Sn₂Pt₂Se₃S₅, nanosheet by GGA-PBEsol (remark: doubtful: it includes the strain energy of another functional's geometry) => alloy formation energy referenced to the corresponding SnPtS₄ and SnPtSe₄ sheets 15.23 meV/atom
Sn₂Pt₂Se₅S₃, nanosheet by GGA-PBEsol (remark: doubtful: it includes the strain energy of another functional's geometry) => alloy formation energy referenced to the corresponding SnPtS₄ and SnPtSe₄ sheets 15.54 meV/atom